- Ti₂Ag₂Cu₂AlGa (P4̄m2): r2SCAN meta-GGA (remark: doubtful: the cell and its end members may not have kept one structure) energy of mixing from TiAgCuAl and TiAgCuGa in the F-43m structure -2.476 meV/atom